Simulation summary

When a v$_{\mathrm{Ga}}$-Al$_{\mathrm{Ga}}$ pair in wurtzite GaN (P6$_{3}$mc) (net spin 2 μB at charge -1 and 1 μB at charge -2) is calculated with r2SCAN + one-dimensional multiphonon theory with HSE06 coupling (remark: from an extrapolated curve; other routes probably dominate; such values missed their lab check badly, and real capture can be far faster), the σ$_{p}$ (direct multiphonon, 300 K, q = -2) is 9.1e-20 cm².